{"formula": "Ir4MgSr2Ge3", "sg": "P-4m2, No. 115", "case": "neutral hydrogen interstitial, supercell of 30 atoms", "xc": "SG4", "density of states N(E) averaged over approximately E_F ± 0.4 eV [states/eV per atom]": 0.366}
{"formula": "Al3GaW3Ge2", "sg": "C2, No. 5", "case": "neutral carbon interstitial, supercell of 27 atoms", "xc": "PBEsol", "density of states N(E) averaged over approximately E_F ± 0.4 eV [states/eV per atom]": 0.385}
{"formula": "Zr2Ge", "sg": "P31m, No. 157", "case": "neutral germanium monovacancy (site 2 of 2), supercell of 27 atoms", "xc": "PBEsol", "density of states N(E) averaged over approximately E_F ± 0.4 eV [states/eV per atom]": 0.823}
{"formula": "YCa6Se8", "sg": "I4/mmm, No. 139", "case": "substitutional cadmium on the calcium site, 1 of 12 replaced", "xc": "mBEEF", "density of states N(E) averaged over approximately E_F ± 0.4 eV [states/eV per atom]": 0.453}
{"formula": "trivanadium silicide", "sg": "C2, No. 5", "xc": "mBEEF", "density of states N(E) averaged over approximately E_F ± 0.4 eV [states/eV per atom]": 0.847}
{"formula": "Mo3TaGe4Si4", "sg": "Pm, No. 6", "xc": "PBEsol", "density of states N(E) averaged over approximately E_F ± 0.4 eV [states/eV per atom]": 0.214}
{"formula": "Al3Ti4", "sg": "Cmmm, No. 65", "case": "neutral aluminum monovacancy, supercell of 28 atoms", "xc": "HISS", "density of states N(E) averaged over approximately E_F ± 0.4 eV [states/eV per atom]": 0.478}
{"formula": "MoNbCN", "sg": "P-6m2, No. 187", "case": "neutral antisite niobium on the molybdenum sublattice, supercell of 32 atoms", "xc": "r2SCAN", "density of states N(E) averaged over approximately E_F ± 0.4 eV [states/eV per atom]": 0.376}
{"formula": "infinite-layer CuCaO2", "case": "substitutional cadmium on the copper site, 1 of 8 replaced", "xc": "r2SCAN", "density of states N(E) averaged over approximately E_F ± 0.4 eV [states/eV per atom]": 0.157}
{"formula": "CrW4Ta3", "sg": "P4/mmm, No. 123", "case": "substitutional molybdenum on the tungsten site (14-fold site), 1 of 16 replaced", "xc": "optB88-vdW", "density of states N(E) averaged over approximately E_F ± 0.4 eV [states/eV per atom]": 0.567}
{"formula": "RbF2", "sg": "I4/mmm", "case": "Ba substituting for Rb, 1 in 8", "xc": "r²SCAN+D3(BJ)+SOC", "density of states N(E) averaged over approximately E_F ± 0.4 eV [states/eV per atom]": 0.839}
{"formula": "Mo6VNb", "sg": "Amm2, No. 38", "case": "substitutional hafnium on the niobium site, 1 of 4 replaced", "xc": "OFR2", "density of states N(E) averaged over approximately E_F ± 0.4 eV [states/eV per atom]": 0.551}
{"formula": "Al4InAg3La2", "sg": "P-4m2, No. 115", "case": "neutral antisite silver on the lanthanum sublattice, supercell of 30 atoms", "xc": "r²SCAN+rVV10+SOC", "density of states N(E) averaged over approximately E_F ± 0.4 eV [states/eV per atom]": 0.403}
{"formula": "ScZrTe", "sg": "P4/nmm", "xc": "r²SCAN+SOC", "density of states N(E) averaged over approximately E_F ± 0.4 eV [states/eV per atom]": 0.646}
{"formula": "CeSeF", "sg": "P4/nmm, No. 129", "xc": "TM", "density of states N(E) averaged over approximately E_F ± 0.4 eV [states/eV per atom]": 1.164, "spin polarisation in the vicinity of the Fermi level [%]": 97.24, "largest local magnetic moment (spin contribution) [μB]": 0.964}
{"formula": "Zr6AlGaP", "sg": "P-6", "xc": "r2SCAN", "density of states N(E) averaged over approximately E_F ± 0.4 eV [states/eV per atom]": 0.870, "G_VRH [GPa]": 68.29, "isotropic Young's modulus in the Voigt–Reuss–Hill (VRH) scheme [GPa]": 172.6, "mixing enthalpy with respect to P-62m Zr6Al2P and P-62m Zr6Ga2P [meV/atom]": 0.226, "VRH Poisson's ratio": 0.264, "polycrystalline longitudinal sound velocity [km s⁻¹]": 5.881}
{"formula": "La2AsSb", "sg": "R-3m, No. 166", "case": "substitutional selenium on the arsenic site, 1 of 7 replaced", "xc": "MS-B86bl", "remark": "doubtful: the average over energy may be far from the value at the Fermi level itself, and can even change the other way", "density of states N(E) averaged over approximately E_F ± 0.4 eV [states/eV per atom]": 0.169}
{"formula": "L21 SnPd2Zr", "xc": "LDA", "density of states N(E) averaged over approximately E_F ± 0.4 eV [states/eV per atom]": 0.469}
{"formula": "TiCo2Al5", "sg": "I4/mmm", "case": "neutral C interstitial, 32-atom cell", "xc": "r2SCAN", "density of states N(E) averaged over approximately E_F ± 0.4 eV [states/eV per atom]": 0.378}
{"formula": "Zn3AuRhIrZr3", "sg": "P3, No. 143", "case": "substitutional silver on the iridium site, 1 of 6 replaced", "xc": "r2SCAN", "density of states N(E) averaged over approximately E_F ± 0.4 eV [states/eV per atom]": 0.590}
{"formula": "GaCr8Ta3", "sg": "P3m1, No. 156", "case": "neutral chromium monovacancy (site 2 of 4), supercell of 36 atoms", "xc": "HSEsol", "density of states N(E) averaged over approximately E_F ± 0.4 eV [states/eV per atom]": 0.524}
{"formula": "Sn4AuNi2", "sg": "R-3m, No. 166", "case": "substitutional tungsten on the tin site (10-fold site), 1 of 16 replaced", "xc": "r2SCAN", "density of states N(E) averaged over approximately E_F ± 0.4 eV [states/eV per atom]": 0.372}
{"formula": "Sc6Zn5Sn", "sg": "Cmmm", "xc": "r²SCAN+rVV10", "density of states N(E) averaged over approximately E_F ± 0.4 eV [states/eV per atom]": 0.645}
{"formula": "TaNb7N12", "sg": "Pm", "xc": "r²SCAN+SOC", "remark": "doubtful: the cells may differ in a second way, such as a distortion that only some of them made, so their differences needn't come from the stated change", "density of states N(E) averaged over approximately E_F ± 0.4 eV [states/eV per atom]": 0.269}
{"formula": "Pd3YS4", "sg": "Pm-3n, No. 223", "xc": "HSE06", "density of states N(E) averaged over approximately E_F ± 0.4 eV [states/eV per atom]": 0.245}
{"formula": "Ir9ZrHf2", "sg": "P4/mmm, No. 123", "xc": "WC", "density of states N(E) averaged over approximately E_F ± 0.4 eV [states/eV per atom]": 0.751}
{"formula": "Ga3PtHf4", "sg": "Pmm2, No. 25", "case": "neutral gallium monovacancy (site 3 of 3), supercell of 32 atoms", "xc": "PBEsol", "density of states N(E) averaged over approximately E_F ± 0.4 eV [states/eV per atom]": 0.661}
{"formula": "Ag2Pt3", "sg": "P1, No. 1", "case": "neutral platinum monovacancy (site 2 of 6), supercell of 30 atoms", "xc": "MS-B86bl", "density of states N(E) averaged over approximately E_F ± 0.4 eV [states/eV per atom]": 0.858}
{"formula": "Al2GaN2As", "sg": "P1, No. 1", "case": "neutral nitrogen monovacancy (next to 3 Al and 1 Ga), supercell of 24 atoms", "xc": "r²SCAN+SOC", "density of states N(E) averaged over approximately E_F ± 0.4 eV [states/eV per atom]": 0.125}
{"formula": "GaCu2Zr", "sg": "P6_3/mmc, No. 194", "case": "substitutional hafnium on the zirconium site, 1 of 8 replaced", "xc": "PBEsol", "density of states N(E) averaged over approximately E_F ± 0.4 eV [states/eV per atom]": 0.420}
{"formula": "MoHf3C2Si2", "sg": "P3m1, No. 156", "case": "neutral carbon monovacancy (next to 3 Hf and 3 Mo), supercell of 32 atoms", "xc": "r2SCAN", "density of states N(E) averaged over approximately E_F ± 0.4 eV [states/eV per atom]": 0.336}
{"formula": "W3NbS3Se5", "sg": "Pm, No. 6", "case": "neutral interstitial niobium, supercell of 24 atoms", "xc": "GFN1-xTB (tight binding)", "remark": "doubtful: the cells may differ in a second way, such as a distortion that only some of them made, so their differences needn't come from the stated change", "density of states N(E) averaged over approximately E_F ± 0.4 eV [states/eV per atom]": 0.517}